ZrPdSb [Pnma] (r2SCAN structure, axes b < a < c) was studied in PBEsol, where its ballistic-limit conductance per cross-sectional area, current crossing the (111) plane equals 0.253 ×10¹⁵ S/m².

Within PBEsol, CsCl-type MgAu (remark: not checked against measurements) is found to have a ballistic-limit conductance per cross-sectional area, current crossing the (001) plane of 0.830 ×10¹⁵ S/m², a ballistic-limit conductance per cross-sectional area, current crossing the (110) plane of 0.861 ×10¹⁵ S/m², a ballistic-limit conductance per cross-sectional area, current crossing the (111) plane of 0.906 ×10¹⁵ S/m² and an average Sharvin conductance per unit area over all plane orientations of 0.863 ×10¹⁵ S/m².

tetragonal calcium cobalt silicide (CaCoSi) [P4/nmm] (r2SCAN structure) was studied in HSE06 (remark: without dispersion, so weakly bound layers or chains may lie too far apart), where its ballistic-limit conductance per cross-sectional area, current crossing the (001) plane equals 0.474 ×10¹⁵ S/m², its ballistic-limit conductance per cross-sectional area, current crossing the (100) plane equals 0.389 ×10¹⁵ S/m², its ballistic-limit conductance per cross-sectional area, current crossing the (110) plane equals 0.439 ×10¹⁵ S/m², its ballistic-limit conductance per cross-sectional area, current crossing the (101) plane equals 0.437 ×10¹⁵ S/m² and its ballistic-limit conductance per cross-sectional area, current crossing the (111) plane equals 0.449 ×10¹⁵ S/m².

SnNb3S6 [P63/mcm] (r2SCAN structure) was studied in PBEsol, where its ballistic-limit conductance per cross-sectional area, current crossing the (0001) plane equals 0.0525 ×10¹⁵ S/m², its ballistic-limit conductance per cross-sectional area, current crossing the (10-10) plane equals 0.252 ×10¹⁵ S/m², its ballistic-limit conductance per cross-sectional area, current crossing the (11-20) plane equals 0.253 ×10¹⁵ S/m² and its ballistic-limit conductance per cross-sectional area, current crossing the (10-11) plane equals 0.239 ×10¹⁵ S/m².

Within RPBE, orthorhombic vanadium boride (V2B3) [Cmcm] (remark: not checked against measurements) is found to have a ballistic-limit conductance per cross-sectional area, current crossing the (111) plane of 0.759 ×10¹⁵ S/m² and an average Sharvin conductance per unit area over all plane orientations of 0.732 ×10¹⁵ S/m².

orthorhombic tantalum ruthenium boride (TaRuB) [Pmma] (r2SCAN structure, axes b < c < a) was studied in PBEsol, where its ballistic-limit conductance per cross-sectional area, current crossing the (111) plane equals 0.788 ×10¹⁵ S/m².

orthorhombic Ba-Au compound BaAu [Pnma] (r2SCAN structure, axes b < c < a) was studied in HSE06, where its ballistic-limit conductance per cross-sectional area, current crossing the (001) plane equals 0.261 ×10¹⁵ S/m², its ballistic-limit conductance per cross-sectional area, current crossing the (100) plane equals 0.249 ×10¹⁵ S/m², its ballistic-limit conductance per cross-sectional area, current crossing the (010) plane equals 0.324 ×10¹⁵ S/m², its ballistic-limit conductance per cross-sectional area, current crossing the (110) plane equals 0.308 ×10¹⁵ S/m², its ballistic-limit conductance per cross-sectional area, current crossing the (101) plane equals 0.264 ×10¹⁵ S/m² and its ballistic-limit conductance per cross-sectional area, current crossing the (011) plane equals 0.300 ×10¹⁵ S/m².

L21 MgNi2Sn was studied in TASK (remark: not checked against measurements), where its ballistic-limit conductance per cross-sectional area, current crossing the (001) plane equals 0.897 ×10¹⁵ S/m², its ballistic-limit conductance per cross-sectional area, current crossing the (110) plane equals 0.909 ×10¹⁵ S/m², its ballistic-limit conductance per cross-sectional area, current crossing the (111) plane equals 0.929 ×10¹⁵ S/m² and its average Sharvin conductance per unit area over all plane orientations equals 0.910 ×10¹⁵ S/m².

Within r2SCAN, orthorhombic Al-Ni-Sc compound Al2NiSc [Cmcm] (remark: not checked against measurements) is found to have a ballistic-limit conductance per cross-sectional area, current crossing the (111) plane of 0.521 ×10¹⁵ S/m² and an average Sharvin conductance per unit area over all plane orientations of 0.471 ×10¹⁵ S/m².

Within HSE06, cubic Li-Pt-Ga compound Li2PtGa [F-43m] (remark: not checked against measurements) is found to have a ballistic-limit conductance per cross-sectional area, current crossing the (001) plane of 0.915 ×10¹⁵ S/m², a ballistic-limit conductance per cross-sectional area, current crossing the (110) plane of 0.867 ×10¹⁵ S/m², a ballistic-limit conductance per cross-sectional area, current crossing the (111) plane of 0.866 ×10¹⁵ S/m² and an average Sharvin conductance per unit area over all plane orientations of 0.883 ×10¹⁵ S/m².

Within LAK, RhHg2 [P4/mmm] (r2SCAN structure) is found to have a ballistic-limit conductance per cross-sectional area, current crossing the (001) plane of 0.484 ×10¹⁵ S/m², a ballistic-limit conductance per cross-sectional area, current crossing the (100) plane of 0.436 ×10¹⁵ S/m², a ballistic-limit conductance per cross-sectional area, current crossing the (110) plane of 0.550 ×10¹⁵ S/m², a ballistic-limit conductance per cross-sectional area, current crossing the (101) plane of 0.440 ×10¹⁵ S/m² and a ballistic-limit conductance per cross-sectional area, current crossing the (111) plane of 0.420 ×10¹⁵ S/m².

beta-ZrSi was studied in r2SCAN + SOC (remark: not checked against measurements), where its ballistic-limit conductance per cross-sectional area, current crossing the (111) plane equals 0.308 ×10¹⁵ S/m² and its average Sharvin conductance per unit area over all plane orientations equals 0.317 ×10¹⁵ S/m².

hexagonal Y-Pd-Zn compound YPdZn [P-62m] (r2SCAN structure) was studied in LAK, where its ballistic-limit conductance per cross-sectional area, current crossing the (0001) plane equals 0.647 ×10¹⁵ S/m², its ballistic-limit conductance per cross-sectional area, current crossing the (10-10) plane equals 0.382 ×10¹⁵ S/m², its ballistic-limit conductance per cross-sectional area, current crossing the (11-20) plane equals 0.375 ×10¹⁵ S/m² and its ballistic-limit conductance per cross-sectional area, current crossing the (10-11) plane equals 0.626 ×10¹⁵ S/m².

niccolite (NiAs) was studied in PBEsol (remark: not checked against measurements; the lattice has imaginary phonons at 295 K in one or more functionals), where its ballistic-limit conductance per cross-sectional area, current crossing the (0001) plane equals 1.03 ×10¹⁵ S/m², its ballistic-limit conductance per cross-sectional area, current crossing the (10-10) plane equals 0.920 ×10¹⁵ S/m², its ballistic-limit conductance per cross-sectional area, current crossing the (11-20) plane equals 0.941 ×10¹⁵ S/m², its ballistic-limit conductance per cross-sectional area, current crossing the (10-11) plane equals 0.932 ×10¹⁵ S/m² and its average Sharvin conductance per unit area over all plane orientations equals 0.937 ×10¹⁵ S/m².

Within r2SCAN, fluorite-type LaH2 [Fm-3m] (r2SCAN structure) is found to have a ballistic-limit conductance per cross-sectional area, current crossing the (001) plane of 0.414 ×10¹⁵ S/m², a ballistic-limit conductance per cross-sectional area, current crossing the (110) plane of 0.426 ×10¹⁵ S/m² and a ballistic-limit conductance per cross-sectional area, current crossing the (111) plane of 0.451 ×10¹⁵ S/m².

RhBi3 [Pnma] (r2SCAN structure, axes b < a < c) was studied in r2SCAN + SOC (remark: without dispersion, so weakly bound layers or chains may lie too far apart), where its ballistic-limit conductance per cross-sectional area, current crossing the (001) plane equals 0.191 ×10¹⁵ S/m², its ballistic-limit conductance per cross-sectional area, current crossing the (100) plane equals 0.176 ×10¹⁵ S/m², its ballistic-limit conductance per cross-sectional area, current crossing the (010) plane equals 0.408 ×10¹⁵ S/m², its ballistic-limit conductance per cross-sectional area, current crossing the (110) plane equals 0.379 ×10¹⁵ S/m², its ballistic-limit conductance per cross-sectional area, current crossing the (101) plane equals 0.191 ×10¹⁵ S/m² and its ballistic-limit conductance per cross-sectional area, current crossing the (011) plane equals 0.387 ×10¹⁵ S/m².